First-principles data

compound & symmetry & case & functional & remark & ΔE$_{sub}$ [eV] \\
\hline
tetragonal LaCuOTe & P4/nmm, #129 & substitutional As impurity at the Te site ($\mathrm{As_{Te}}$), 1 in 8 & r2SCAN+rVV10 & doubtful: it includes the strain energy of another functional's geometry & 0.51 \\
hexagonal Mg$_2$RuGa & P6$_3$/mmc, #194 & substitutional Co impurity at the Ru site ($\mathrm{Co_{Ru}}$), 1 in 8 & PET-OMat-S (machine-learned potential) & - & 0.24 \\
rhombohedral Ga$_2$AlAs$_3$ & R3, #146 & substitutional Cd impurity at the Al site ($\mathrm{Cd_{Al}}$) (site 2 of 2), 1 in 4 & PET-OMat-S (machine-learned potential) & - & 1.17 \\
Mg3Zn4O7 & C2 & F substituting for O (site 3 of 4), 1 in 14 & DFT (PBEsol) & - & 0.32 \\
tetragonal MgWRh$_2$ & P4/mmm, #123 & substitutional Ta impurity at the W site ($\mathrm{Ta_{W}}$), 1 in 8 & r2SCAN+SOC & - & -1.12 \\
chalcopyrite CdGeAs2 & I-42d & Bi substituting for Cd, 1 in 8 & DFT (r2SCAN) & doubtful & 2.04 \\
orthorhombic In$_2$SnO$_5$ & Cmcm, #63 & substitutional Ge impurity at the In site ($\mathrm{Ge_{In}}$), 1 in 8 & DFT (PBEsol) & - & 0.78 \\
tetragonal La$_2$Rh$_2$In & P4/mbm, #127 & substitutional Y impurity at the La site ($\mathrm{Y_{La}}$), 1 in 12 & DFT (PBEsol) & - & -0.07 \\
Hf2CoAl8 & P4/mmm & Zr substituting for Hf, 1 in 8 & BEEF-vdW & doubtful: it includes the strain energy of another functional's geometry & -0.40 \\
L21 TiCu$_2$Al & - & substitutional Ag impurity at the Cu site ($\mathrm{Ag_{Cu}}$), 1 in 16 & r2SCAN-L & doubtful: it includes the strain energy of another functional's geometry & 0.84 \\
monoclinic Cu$_2$HgGeSSe$_3$ & Cm, #8 & substitutional Zn impurity at the Cu site ($\mathrm{Zn_{Cu}}$), 1 in 8 & optB88-vdW & doubtful: it includes the strain energy of another functional's geometry & -0.43 \\
orthorhombic CaTiO$_3$ & Imma, #74 & substitutional P impurity at the O site ($\mathrm{P_{O}}$) (4-fold site), 1 in 24 & r2SCAN+D3(BJ)-ATM & doubtful: it includes the strain energy of another functional's geometry & 8.19 \\
rhombohedral SrMg$_2$Zn$_2$Ge$_2$ & R-3m, #166 & substitutional Ga impurity at the Ge site ($\mathrm{Ga_{Ge}}$), 1 in 8 & DFT (PBEsol) & - & -0.02 \\
L12 TiRh$_3$ & - & substitutional In impurity at the Ti site ($\mathrm{In_{Ti}}$), 1 in 8 & SevenNet-l3i5 (machine-learned potential) & - & 1.38 \\
hexagonal Mo$_3$VSe$_8$ & P-6m2, #187 & substitutional Ga impurity at the Mo site ($\mathrm{Ga_{Mo}}$) (site 2 of 2), 1 in 9 & rVV10 & - & 3.46 \\
β-BiNbO$_4$ & - & substitutional Fe impurity at the Bi site ($\mathrm{Fe_{Bi}}$) (7-fold site), 1 in 4 & DFT (PBEsol) & - & 1.62 \\